Relaxed structures from a DFT study of these cases:
- an O vacancy with added F near the interface of amorphous SiO2 on β-Ga2O3(-201)
- an O vacancy near the interface of amorphous SiO2 on β-Ga2O3(-201)

They can include metastable forms and reference structures, such as a clean host or a free molecule. Learned potentials proposed many of the starting structures, and made any amorphous part.

A periodic cell (FGa60O156Si33, charge +1), relaxed in r2SCAN:
250
Lattice="10.5862 0 0 0.3246 10.5813 0 0 0 27.0751" pbc="T T T"
Ga 4.102 6.849 0.29
Ga 8.002 0.613 0.353
Ga 10.271 2.909 0.617
Ga 1.769 4.779 0.673
O 9.788 1.128 0.83
O 3.519 5.183 0.85
O 5.827 7.192 0.888
O 8.059 9.415 0.88
O 8.982 6.56 1.038
O 1.426 3.052 1.127
O 2.069 0.349 1.213
Ga 6.384 8.859 1.289
O 10.772 8.903 1.251
O 6.952 1.657 1.399
O 6.303 4.497 1.448
O 3.04 8.015 1.375
O 4.121 2.399 1.465
O 5.142 10.128 1.507
O 9.082 3.875 1.567
O 0.847 5.987 1.686
Ga 4.567 4.106 2.205
Ga 9.044 8.472 2.248
Ga 0.161 0.097 2.26
Ga 5.324 1.231 2.317
Ga 7.45 3.254 2.285
Ga 6.591 6.128 2.311
Ga 2.481 2.111 2.394
Ga 1.481 7.564 2.415
Ga 3.529 9.625 2.393
Ga 9.706 5.476 2.515
O 7.208 8.018 2.959
O 0.799 1.531 3.319
O 1.712 9.329 3.32
O 9.537 10.065 3.253
O 3.489 0.755 3.439
O 5.792 2.893 3.44
O 2.995 3.685 3.41
O 7.97 5.346 3.43
O 5.094 5.695 3.387
O 10.058 7.304 3.401
O 6.367 0.124 3.626
O 8.535 2.296 3.651
O 10.716 4.402 3.74
O 4.535 8.563 3.673
O 2.318 6.558 3.792
Ga 8.04 0.617 4.143
Ga 10.234 2.697 4.179
Ga 1.851 4.833 4.215
Ga 4.049 6.891 4.242
Ga 6.201 9.063 4.229
Ga 5.607 3.096 5.245
Ga 1.548 9.437 5.204
Ga 3.406 0.953 5.272
Ga 7.789 5.25 5.263
Ga 9.954 7.331 5.26
O 5.083 1.424 5.84
O 7.297 3.586 5.836
O 3.212 9.862 5.847
O 9.47 5.674 5.897
O 1.033 7.795 5.865
O 0.066 0.052 6.019
O 7.896 0.721 6.034
O 6.592 6.431 6.012
O 8.743 8.522 5.972
O 2.264 2.151 6.084
O 10.098 2.821 6.066
O 4.461 4.265 6.09
O 1.689 4.926 6.089
O 3.859 7.048 6.095
O 6.032 9.186 6.064
Ga 8.322 2.492 7.027
Ga 9.406 10.049 7.002
Ga 6.092 0.381 7.067
Ga 0.705 1.575 7.075
Ga 2.905 3.683 7.093
Ga 10.52 4.56 7.087
Ga 5.064 5.813 7.08
Ga 2.098 6.683 7.061
Ga 7.217 7.93 7.056
Ga 4.238 8.82 7.091
O 6.711 2.005 8.007
O 9.467 1.239 8.095
O 1.103 3.319 8.146
O 3.284 5.428 8.102
O 0.57 6.077 8.133
O 5.455 7.583 8.078
O 2.7 8.212 8.119
O 7.632 9.679 8.059
O 4.859 10.373 8.095
O 8.962 3.969 8.168
O 1.687 0.513 8.345
O 8.268 6.847 8.291
O 10.405 8.966 8.261
O 3.905 2.646 8.402
O 6.096 4.791 8.357
Ga 9.975 7.271 8.818
Ga 3.378 0.958 8.949
Ga 7.798 5.176 8.905
Ga 1.516 9.401 8.851
Ga 5.576 3.138 8.967
F 6.227 0.958 9.833
Ga 9.335 1.366 9.934
Ga 3.096 5.545 9.94
Ga 5.229 7.702 9.922
Ga 7.642 9.57 9.893
Ga 0.955 3.43 10.008
O 6.984 7.977 10.398
O 9.215 10.249 10.417
O 4.778 6.009 10.466
O 0.402 1.789 10.597
O 2.628 3.894 10.601
O 2.012 6.791 10.744
O 9.824 7.309 10.685
O 4.192 8.95 10.719
O 1.335 9.443 10.701
O 3.2 1.131 10.793
O 7.671 5.176 10.798
O 5.6 3.256 10.872
O 10.368 4.582 10.915
O 6.139 0.06 11.079
O 8.295 2.275 11.321
Ga 7.991 6.995 11.638
Ga 10.254 9.157 11.636
Ga 0.508 6.177 11.69
Ga 2.685 8.361 11.737
Ga 5.686 4.977 11.769
Ga 1.471 0.708 11.891
Ga 3.549 2.828 11.978
Ga 8.817 4.13 11.97
Ga 4.569 10.45 12.06
Ga 6.461 2.033 12.269
O 8.621 8.67 12.423
O 6.376 6.457 12.649
O 10.387 0.159 12.666
O 2.884 9.998 12.732
O 4.76 1.58 12.79
O 0.698 7.859 12.835
O 1.949 2.306 12.909
O 4.2 4.427 12.853
Ga 9.152 1.405 12.981
O 1.441 5.156 13
O 8.982 5.94 12.969
O 3.661 7.287 12.986
O 5.73 9.39 13.166
O 6.975 3.65 13.255
O 7.497 0.764 13.434
O 9.711 3.11 13.351
Ga 3.1 5.702 13.631
Ga 7.512 9.516 13.582
Ga 0.876 3.541 13.741
Ga 5.391 7.639 13.708
Si 8.429 6.571 14.448
Si 0.577 7.883 14.476
O 7.398 7.85 14.525
Si 6.999 3.868 14.915
O 0.888 9.379 14.947
O 1.683 6.844 15.045
O 9.791 7.233 15.056
O 7.805 5.262 15.196
O 0.753 4.191 15.446
O 4.819 7.255 15.38
O 9.267 0.384 15.616
O 7.683 2.555 15.576
O 5.505 3.97 15.553
O 3.154 5.153 15.668
Si 1.514 5.492 15.968
Si 0.498 10.434 16.107
O 1.148 1.142 16.294
Si 8.119 1.247 16.42
O 3.225 2.778 16.422
Si 4.17 4.081 16.442
Si 4.845 8.035 16.757
O 3.901 9.378 16.836
O 6.857 0.337 16.879
O 6.375 8.475 17.132
Si 2.11 2.001 17.308
O 0.946 5.956 17.375
O 0.519 9.538 17.436
O 8.921 1.684 17.74
O 4.449 4.556 17.965
O 4.235 7.126 17.968
Si 6.751 9.782 18
O 3.014 1.054 18.227
O 8.116 4.131 18.161
O 1.28 2.958 18.322
Si 3.808 10.109 18.298
O 9.13 6.429 18.683
Si 4.859 5.907 18.812
O 6.463 6.106 18.767
Si 10.75 6.278 18.764
O 5.364 10.124 18.824
Si 8.45 2.721 18.873
Si 0.997 9.206 18.951
O 8.002 9.521 19.001
Si 7.893 5.456 19.078
O 2.589 9.43 19.147
O 0.74 7.662 19.312
O 7.062 2.209 19.544
Si 0.615 3.448 19.734
O 0.527 5.061 19.741
O 10.555 10.112 19.83
O 9.71 2.831 19.874
O 4.303 5.926 20.327
Si 9.004 9.804 20.258
O 7.882 4.972 20.618
Si 6.931 1.565 21.04
O 1.423 3.055 21.049
O 8.095 0.462 21.089
O 5.476 0.9 21.254
O 9.102 8.562 21.294
O 3.304 10.314 21.716
Si 4.386 5.612 21.936
Si 7.29 4.361 22.007
O 7.318 2.743 22.071
Si 4.138 0.834 22.162
O 3.553 2.32 22.209
O 5.728 4.738 22.155
Si 2.34 3.356 22.344
O 3.022 4.82 22.332
O 0.883 8.812 22.529
Si 9.822 8.674 22.752
Si 2.162 9.8 22.815
O 4.513 6.9 22.914
O 8.266 4.939 23.147
O 1.187 0.604 23.306
O 9.274 10.029 23.475
O 9.315 7.367 23.567
O 4.585 0.501 23.677
O 1.456 3.123 23.71
O 3.069 9.205 24.01
Si 8.265 6.237 24.113
O 6.727 6.651 24.244
Si 0.911 1.749 24.386
Si 5.214 7.186 24.382
Si 4.407 9.904 24.643
O 9.917 1.627 24.732
O 5.518 8.761 24.694
Si 8.992 0.263 24.869
O 7.671 0.737 25.64
O 8.718 5.807 25.588
O 4.268 6.657 25.569
O 1.652 1.46 25.817
O 9.925 9.716 25.889
O 4.075 10.51 26.11
O 0.241 7.242 26.29
O 1.805 9.396 26.315
Si 2.251 0.195 26.652
O 10.718 4.647 26.695
Si 9.791 6.055 26.742
Si 0.373 8.796 26.67

A periodic cell (FGa60O156Si33, charge +1), relaxed in r2SCAN:
250
Lattice="10.5862 0 0 0.3246 10.5813 0 0 0 27.0751" pbc="T T T"
Ga 4.096 6.833 0.287
Ga 8.004 0.596 0.364
Ga 10.272 2.892 0.616
Ga 1.762 4.766 0.681
O 9.79 1.11 0.841
O 3.515 5.167 0.856
O 5.823 7.167 0.888
O 8.058 9.396 0.887
O 8.974 6.541 1.045
O 1.426 3.038 1.135
O 2.081 0.333 1.222
Ga 6.383 8.834 1.276
O 10.771 8.886 1.257
O 6.96 1.628 1.433
O 3.043 8.001 1.377
O 4.126 2.377 1.474
O 6.3 4.47 1.455
O 5.151 10.108 1.523
O 9.086 3.85 1.58
O 0.841 5.981 1.687
Ga 4.561 4.089 2.204
Ga 9.045 8.448 2.249
Ga 0.165 0.072 2.26
Ga 5.325 1.209 2.338
Ga 7.453 3.238 2.3
Ga 6.588 6.103 2.314
Ga 2.487 2.091 2.399
Ga 1.487 7.551 2.417
Ga 3.533 9.607 2.403
Ga 9.701 5.463 2.524
O 7.21 7.987 2.955
O 0.812 1.504 3.313
O 1.717 9.313 3.325
O 9.535 10.046 3.258
O 2.995 3.67 3.415
O 7.96 5.308 3.438
O 5.092 5.673 3.394
O 10.04 7.287 3.415
O 3.511 0.744 3.465
O 5.79 2.869 3.455
O 6.361 0.101 3.67
O 8.537 2.281 3.677
O 0.138 4.388 3.73
O 4.536 8.538 3.675
O 2.32 6.541 3.789
Ga 8.044 0.595 4.148
Ga 10.254 2.679 4.147
Ga 1.851 4.822 4.218
Ga 6.209 9.017 4.221
Ga 4.047 6.871 4.25
Ga 5.586 3.099 5.246
Ga 1.546 9.425 5.215
Ga 3.422 0.935 5.303
Ga 7.779 5.235 5.275
Ga 9.935 7.333 5.279
O 5.107 1.429 5.916
O 7.278 3.562 5.86
O 9.465 5.658 5.888
O 1.027 7.779 5.858
O 3.22 9.84 5.853
O 0.053 0.037 6.012
O 10.138 2.812 6.031
O 6.583 6.418 6.011
O 8.724 8.52 6.013
O 7.879 0.733 6.056
O 2.262 2.138 6.071
O 4.437 4.255 6.091
O 1.677 4.924 6.091
O 3.841 7.032 6.101
O 6.025 9.129 6.058
Ga 8.434 2.481 6.908
Ga 6.072 0.22 7.008
Ga 0.723 1.543 7.087
Ga 2.862 3.679 7.09
Ga 10.516 4.566 7.104
Ga 5.044 5.814 7.076
Ga 2.074 6.669 7.08
Ga 7.211 7.896 7.113
Ga 4.206 8.783 7.129
Ga 9.403 10.042 7.055
O 6.588 2.026 8.048
O 9.493 1.23 8.071
O 1.09 3.313 8.147
O 8.939 3.933 8.114
O 3.278 5.406 8.128
O 0.541 6.08 8.136
O 5.448 7.552 8.09
O 2.676 8.184 8.125
O 7.601 9.725 8.099
O 4.859 10.345 8.099
O 1.712 0.469 8.327
O 6.097 4.764 8.315
O 8.258 6.797 8.294
O 10.411 8.946 8.258
O 3.854 2.606 8.366
Ga 9.943 7.274 8.849
Ga 7.797 5.124 8.922
Ga 1.511 9.379 8.879
Ga 3.386 0.911 8.995
Ga 5.314 3.339 9.098
F 7.292 1.852 9.336
Ga 9.387 1.314 9.956
Ga 0.971 3.425 10.036
Ga 3.088 5.56 9.989
Ga 5.263 7.647 9.965
Ga 7.425 9.798 10.001
O 6.995 8.057 10.386
O 9.166 10.223 10.395
O 4.812 5.932 10.469
O 0.449 1.761 10.568
O 2.655 3.88 10.607
O 9.809 7.295 10.697
O 4.181 8.906 10.677
O 1.314 9.428 10.709
O 3.174 1.143 10.802
O 7.663 5.163 10.789
O 1.989 6.789 10.758
O 5.98 0.325 10.911
O 5.55 3.25 10.898
O 10.357 4.558 10.927
O 8.349 2.252 11.363
Ga 7.976 7.023 11.615
Ga 10.217 9.167 11.632
Ga 0.477 6.169 11.713
Ga 2.69 8.37 11.749
Ga 1.494 0.698 11.919
Ga 5.705 4.928 11.885
Ga 8.778 4.112 12.007
Ga 4.669 10.446 11.99
Ga 6.432 1.819 12.073
Ga 3.547 2.811 12.064
O 8.623 8.652 12.457
O 6.364 6.487 12.629
O 10.384 0.166 12.653
O 2.941 9.999 12.701
O 4.751 1.587 12.838
O 0.688 7.856 12.838
O 1.922 2.307 12.935
O 4.168 4.434 12.901
Ga 9.136 1.392 13.031
O 1.418 5.148 13.014
O 8.968 5.937 12.952
O 3.651 7.274 12.984
O 6.948 3.677 13.19
O 5.692 9.37 13.22
O 7.481 0.726 13.412
O 9.688 3.104 13.399
Ga 7.474 9.492 13.582
Ga 3.066 5.715 13.662
Ga 5.371 7.635 13.73
Ga 0.849 3.54 13.768
Si 8.417 6.558 14.44
O 7.386 7.829 14.545
Si 0.561 7.877 14.474
Si 6.973 3.857 14.856
O 1.675 6.841 15.049
O 0.873 9.372 14.952
O 9.785 7.208 15.055
O 7.794 5.239 15.172
O 4.797 7.221 15.397
O 7.648 2.538 15.525
O 5.488 3.97 15.525
O 0.738 4.191 15.475
O 9.256 0.392 15.598
O 3.135 5.151 15.69
Si 1.5 5.495 15.986
Si 0.482 10.435 16.103
O 1.134 1.142 16.292
Si 8.093 1.249 16.391
O 3.222 2.772 16.419
Si 4.167 4.074 16.433
Si 4.825 8.019 16.763
O 3.879 9.362 16.838
O 6.847 0.326 16.87
O 6.354 8.464 17.137
Si 2.102 2.001 17.302
O 0.932 5.973 17.387
O 0.494 9.547 17.44
O 8.894 1.702 17.707
O 4.461 4.545 17.958
O 4.215 7.118 17.983
Si 6.734 9.777 17.993
O 2.998 1.049 18.223
O 8.089 4.137 18.164
O 1.279 2.961 18.322
Si 3.791 10.104 18.293
O 9.114 6.431 18.697
Si 4.846 5.895 18.814
O 6.448 6.115 18.79
Si 10.733 6.283 18.776
O 5.349 10.124 18.818
Si 8.432 2.721 18.857
Si 0.978 9.211 18.952
O 7.984 9.519 19.001
Si 7.877 5.458 19.086
O 2.57 9.432 19.148
O 0.719 7.668 19.325
O 7.054 2.197 19.539
Si 0.601 3.446 19.728
O 0.512 5.059 19.746
O 10.536 10.114 19.837
O 9.696 2.824 19.854
O 4.282 5.899 20.329
Si 8.985 9.798 20.257
O 7.871 4.967 20.627
Si 6.917 1.558 21.034
O 8.072 0.448 21.099
O 1.398 3.052 21.054
O 5.457 0.899 21.25
O 9.086 8.556 21.297
O 3.289 10.302 21.72
Si 4.372 5.595 21.937
Si 7.278 4.35 22.008
O 7.305 2.732 22.07
Si 4.122 0.824 22.159
O 3.528 2.305 22.214
O 5.715 4.726 22.164
Si 2.319 3.346 22.345
O 3.008 4.807 22.344
O 0.869 8.799 22.536
Si 9.807 8.663 22.752
Si 2.148 9.787 22.818
O 4.501 6.886 22.915
O 8.252 4.923 23.154
O 1.172 0.589 23.317
O 9.263 10.017 23.485
O 9.3 7.357 23.57
O 4.575 0.487 23.674
O 1.44 3.111 23.717
O 3.056 9.194 24.015
Si 8.253 6.223 24.115
O 6.715 6.635 24.256
Si 0.903 1.736 24.394
Si 5.203 7.171 24.38
Si 4.399 9.891 24.639
O 5.507 8.746 24.695
O 9.91 1.615 24.751
Si 8.984 0.25 24.877
O 8.712 5.795 25.592
O 4.256 6.642 25.569
O 7.665 0.723 25.655
O 1.648 1.446 25.826
O 9.92 9.703 25.899
O 4.075 10.494 26.112
O 0.236 7.227 26.297
O 1.802 9.382 26.326
Si 2.253 0.181 26.656
O 10.712 4.631 26.703
Si 9.785 6.04 26.745
Si 0.37 8.781 26.673

A periodic cell (FGa60O156Si33, charge +1), relaxed in r2SCAN:
250
Lattice="10.5862 0 0 0.3246 10.5813 0 0 0 27.0751" pbc="T T T"
Ga 4.125 6.869 0.291
Ga 8.015 0.624 0.357
Ga 10.285 2.925 0.611
Ga 1.777 4.801 0.666
O 9.8 1.144 0.832
O 3.529 5.203 0.841
O 5.847 7.213 0.899
O 8.07 9.429 0.896
O 8.986 6.576 1.042
O 1.442 3.069 1.114
O 2.083 0.358 1.218
Ga 6.399 8.876 1.328
O 10.785 8.913 1.259
O 6.966 1.662 1.414
O 6.305 4.51 1.438
O 3.075 8.031 1.391
O 4.13 2.411 1.466
O 9.088 3.901 1.537
O 5.155 10.146 1.52
O 0.854 6.016 1.672
Ga 4.57 4.123 2.197
Ga 0.176 0.116 2.258
Ga 5.333 1.247 2.327
Ga 7.464 3.279 2.269
Ga 6.602 6.136 2.31
Ga 9.059 8.49 2.262
Ga 2.488 2.129 2.391
Ga 1.505 7.579 2.406
Ga 3.554 9.639 2.414
Ga 9.717 5.493 2.512
O 7.225 8.034 2.986
O 0.812 1.551 3.312
O 1.739 9.337 3.317
O 9.55 10.09 3.257
O 5.802 2.906 3.439
O 3.004 3.703 3.407
O 7.974 5.338 3.42
O 5.098 5.705 3.376
O 10.054 7.318 3.417
O 3.499 0.775 3.45
O 6.37 0.133 3.649
O 8.551 2.342 3.632
O 0.154 4.414 3.71
O 4.571 8.585 3.712
O 2.328 6.572 3.785
Ga 8.047 0.665 4.114
Ga 10.252 2.72 4.181
Ga 1.862 4.849 4.224
Ga 4.061 6.902 4.24
Ga 6.24 9.072 4.286
Ga 5.603 3.116 5.235
Ga 1.587 9.427 5.193
Ga 3.412 0.971 5.281
Ga 7.796 5.231 5.252
Ga 9.951 7.335 5.277
O 3.246 9.867 5.85
O 5.092 1.446 5.852
O 7.282 3.587 5.868
O 9.481 5.656 5.86
O 1.034 7.806 5.868
O 0.121 0.07 5.975
O 7.936 0.776 5.993
O 6.566 6.406 5.966
O 8.736 8.514 6.043
O 2.271 2.168 6.081
O 10.114 2.85 6.056
O 4.437 4.259 6.081
O 1.682 4.937 6.095
O 3.838 7.043 6.086
O 6.106 9.191 6.147
Ga 9.478 10.093 6.931
Ga 8.321 2.481 7.036
Ga 6.076 0.457 7.106
Ga 0.724 1.597 7.075
Ga 2.895 3.683 7.117
Ga 10.509 4.573 7.101
Ga 5.041 5.779 7.07
Ga 2.088 6.683 7.07
Ga 7.208 7.825 7.073
Ga 4.252 8.825 7.091
O 9.544 1.253 8.041
O 5.405 7.511 8.027
F 7.809 10.02 7.985
O 3.255 5.417 8.116
O 0.544 6.108 8.14
O 2.719 8.211 8.136
O 4.893 10.374 8.12
O 6.774 1.934 8.159
O 1.109 3.335 8.156
O 8.969 3.924 8.198
O 8.313 6.693 8.159
O 10.406 8.979 8.228
O 1.717 0.508 8.334
O 3.914 2.624 8.402
O 6.078 4.753 8.361
Ga 9.914 7.309 8.81
Ga 1.51 9.407 8.831
Ga 7.776 5.118 8.936
Ga 3.395 0.946 8.996
Ga 5.586 3.088 8.995
O 7.308 8.546 9.446
Ga 5.059 7.617 9.837
Ga 9.348 1.414 9.867
Ga 0.927 3.421 10.021
Ga 3.015 5.499 9.957
O 6.855 7.45 10.264
O 9.287 10.308 10.36
O 4.682 5.948 10.495
O 0.398 1.782 10.601
O 2.584 3.864 10.638
Ga 7.56 9.893 10.632
O 9.765 7.319 10.692
O 4.226 8.934 10.709
O 1.332 9.413 10.684
O 3.15 1.142 10.824
O 7.651 5.085 10.832
O 1.965 6.785 10.765
O 5.552 3.241 10.873
O 10.331 4.576 10.919
O 5.939 0.448 11.01
O 8.305 2.248 11.282
Ga 10.229 9.148 11.575
Ga 0.454 6.173 11.703
Ga 7.962 6.903 11.674
Ga 2.701 8.38 11.698
Ga 5.641 4.936 11.796
Ga 1.453 0.692 11.904
Ga 8.782 4.048 11.954
Ga 3.483 2.818 12.051
O 8.282 8.812 12.124
Ga 4.618 10.511 12.062
Ga 6.35 1.954 12.159
O 10.353 0.108 12.668
O 6.328 6.442 12.662
O 2.898 9.988 12.703
Ga 9.12 1.377 12.936
O 4.674 1.633 12.915
O 1.874 2.288 12.949
O 4.147 4.431 12.881
O 0.525 7.861 12.855
O 1.379 5.145 13.009
O 8.98 5.971 12.987
O 3.587 7.286 12.984
O 6.942 3.622 13.216
O 5.651 9.382 13.26
O 7.477 0.727 13.41
O 9.661 3.083 13.363
Ga 3.036 5.696 13.633
Ga 5.3 7.627 13.676
Ga 7.426 9.521 13.652
Ga 0.816 3.534 13.768
Si 8.451 6.54 14.49
Si 0.544 7.866 14.499
O 7.498 7.865 14.492
Si 6.966 3.837 14.874
O 1.687 6.834 15.018
O 0.867 9.359 14.963
O 9.812 7.155 15.144
O 7.777 5.234 15.18
O 4.859 7.217 15.376
O 5.482 3.952 15.533
O 0.717 4.202 15.467
O 9.248 0.364 15.622
O 7.657 2.534 15.554
O 3.134 5.146 15.677
Si 1.502 5.496 15.975
Si 0.478 10.422 16.117
O 1.128 1.129 16.301
Si 8.101 1.24 16.41
O 3.204 2.771 16.417
Si 4.156 4.067 16.433
Si 4.86 8.013 16.746
O 3.911 9.354 16.821
O 6.844 0.324 16.873
O 6.39 8.458 17.125
Si 2.102 1.985 17.308
O 0.957 5.986 17.379
O 0.503 9.524 17.446
O 8.901 1.683 17.729
O 4.45 4.54 17.956
O 4.24 7.11 17.956
Si 6.752 9.768 17.999
O 3.016 1.031 18.21
O 8.112 4.129 18.16
O 1.28 2.937 18.332
Si 3.809 10.086 18.282
O 9.124 6.43 18.675
Si 4.857 5.89 18.805
O 6.46 6.097 18.77
Si 10.743 6.281 18.766
O 5.362 10.099 18.819
Si 8.438 2.715 18.868
Si 0.993 9.198 18.958
O 8.005 9.522 19.002
Si 7.892 5.452 19.078
O 2.589 9.411 19.134
O 0.728 7.658 19.335
O 7.052 2.206 19.544
Si 0.602 3.439 19.733
O 0.513 5.051 19.727
O 10.559 10.113 19.837
O 9.699 2.818 19.867
O 4.297 5.915 20.319
Si 9.007 9.806 20.26
O 7.89 4.971 20.62
Si 6.931 1.563 21.042
O 8.101 0.467 21.089
O 1.396 3.064 21.062
O 5.484 0.882 21.263
O 9.099 8.567 21.3
O 3.306 10.306 21.713
Si 4.387 5.611 21.929
Si 7.293 4.362 22.007
O 7.315 2.743 22.072
Si 4.132 0.835 22.152
O 3.552 2.324 22.157
O 5.731 4.742 22.15
Si 2.341 3.357 22.336
O 3.024 4.82 22.33
O 0.884 8.81 22.53
Si 9.823 8.676 22.756
Si 2.162 9.799 22.813
O 4.512 6.901 22.905
O 8.267 4.938 23.15
O 1.186 0.606 23.295
O 9.281 10.032 23.484
O 9.318 7.368 23.569
O 4.551 0.536 23.684
O 1.482 3.118 23.716
O 3.065 9.211 24.015
Si 8.267 6.238 24.114
O 6.73 6.656 24.238
Si 0.928 1.746 24.386
Si 5.222 7.203 24.366
O 5.532 8.783 24.642
Si 4.407 9.914 24.636
O 9.932 1.636 24.735
Si 9.003 0.275 24.873
O 7.682 0.751 25.645
O 8.715 5.813 25.593
O 4.284 6.695 25.569
O 1.672 1.446 25.812
O 9.938 9.737 25.902
O 4.091 10.491 26.119
O 0.234 7.258 26.286
O 1.818 9.389 26.329
Si 2.269 0.189 26.659
O 0.145 4.666 26.687
Si 9.792 6.066 26.743
Si 0.379 8.805 26.677
